Simulation summary

| formula | space group | system | method | mean outward shift of the defect site's first shell of neighbours [Å] | largest shift of a host atom [Å] |
|---|---|---|---|---|---|
| ordered Zr0.25Ti0.75N | Pm-3m | neutral Zr vacancy defect, 32-atom cell | GGA-PBEsol | -0.026 | 0.109 |
| NaAu2 | Fd-3m | neutral antisite Na on the Au sublattice, 24-atom cell | r²SCAN | 0.007 | 0.084 |
| In3Al2PAs4 | Cm | neutral P-on-As antisite (next to 4 In), 30-atom cell | GGA-PBEsol | -0.063 | 0.069 |
| Al3PAs2 | Imm2 | neutral As vacancy defect, 30-atom cell | GGA-PBE | -0.228 | 0.498 |
| theta-Al2O3 | - | neutral Al vacancy defect (4-fold site), 30-atom cell | r²SCAN | 0.094 | 0.153 |
| Cu3Au-type Rh3Hf | - | neutral Rh vacancy defect, 32-atom cell | r²SCAN | -0.013 | 0.043 |
| SnHfSSe3 | P3m1 | neutral Hf vacancy defect, 24-atom cell | r2SCAN+D3(BJ) | -0.032 | 0.080 |
| GaIn2YN4 | Cm | neutral Ga vacancy defect, 32-atom cell | r²SCAN | 0.326 | 0.393 |
| In3As2Sb | P3m1 | neutral As vacancy defect (site 2 of 4), 36-atom cell | GGA-PBEsol | -0.335 | 0.612 |
| pyrite-type NiAs2 | Pa-3 | neutral As vacancy defect, 24-atom cell | GGA-PBE | -0.024 | 0.276 |
| Sn3Cd3Cu2O8 | C2 | neutral Sn vacancy defect (site 1 of 2), 32-atom cell | r²SCAN | 0.324 | 1.748 |
| AlGa3In2N6 | P3m1 | neutral N vacancy defect (site 3 of 6), 48-atom cell | GGA-PBEsol | -0.050 | 0.290 |
| MoSnS2Se2 | P3m1 | neutral Mo vacancy defect (site 2 of 2), 36-atom cell | r2SCAN+rVV10 | 0.186 | 0.446 |
| TiZrHfN3 | P3m1 | neutral Ti vacancy defect, 24-atom cell | r²SCAN | 0.100 | 0.105 |
| Zn2CdMgO4 | P3m1 | neutral Mg vacancy defect, 32-atom cell | GGA-PBEsol | 0.204 | 0.210 |
| Si4GeC3 | P-43m | neutral Si-on-Ge antisite, 32-atom cell | GGA-PBE | -0.027 | 0.027 |
| NbWS3Se | P3m1 | neutral S vacancy (site 3 of 3), under +2% of biaxial strain in the (0001) plane, 24-atom cell | PBE+D3(BJ) | -0.020 | 0.051 |
| GeSi2C2Sn | P3m1 | neutral Ge vacancy, 24-atom cell | r²SCAN | -0.395 | 0.447 |
| WB4 | Immm | neutral B vacancy, under +1.5% of biaxial strain in the (001) plane, 40-atom cell | GGA-PBEsol | 0.097 | 0.206 |
| Zn2CdMg3Se6 | P3m1 | neutral Se vacancy defect (site 2 of 6), 36-atom cell | r²SCAN | -0.343 | 0.656 |
| ordered ZnS0.5Te0.5 | P3m1 | neutral S vacancy defect, 36-atom cell | GGA-PBEsol | -0.147 | 0.931 |
| AlGa2PAs2 | P3m1 | neutral antisite Ga on the As sublattice (next to 4 Ga), 24-atom cell | GGA-PBE | 0.018 | 0.058 |
| Cu2SrO3 | Cmmm | neutral O vacancy defect (6-fold site), 36-atom cell | r²SCAN | -0.008 | 0.123 |
| Ga3Al2P5 | Cm | neutral P-on-Ga antisite (site 2 of 3), 30-atom cell | GGA-PBEsol | 0.023 | 0.131 |
| BiSb3Se3Te3 | Pm | neutral antisite Se on the Te sublattice (next to 2 Bi and 1 Sb), 40-atom cell | PBE+D3(BJ) | -0.027 | 0.044 |
| tetragonal CdCu2GeSe4 | - | neutral Cd vacancy defect, 32-atom cell | r²SCAN | -0.213 | 0.223 |
| Al3YO6 | R3 | neutral O vacancy defect (4-fold site), 40-atom cell | DFT-LDA | -0.051 | 0.146 |
| Ti2CN | Amm2 | neutral N vacancy defect (site 2 of 3), 24-atom cell | GGA-PBEsol | 0.082 | 0.093 |
| HfTiCN | R-3m | neutral antisite N on the C sublattice, 32-atom cell | GGA-PBEsol | 0.007 | 0.021 |
| LiSbSe2 | R-3m | neutral Sb vacancy defect, 28-atom cell | GGA-PBEsol | 0.103 | 0.149 |
| WGe2 | I4/mmm | neutral W vacancy defect, 48-atom cell | GGA-PBEsol | -0.052 | 0.062 |
| AlCl3 | R-3c | neutral Cl vacancy, 32-atom cell | GGA-PBE | 0.224 | 0.257 |